When Ir4Co8NiPt (C2) is calculated with vdW-DF2 (remark: doubtful: it includes the strain energy of another functional's geometry), the ΔE_mix vs. Imm2 Ir2Co4Pt and Imm2 Ir2Co4Ni is -1.891 meV per atom.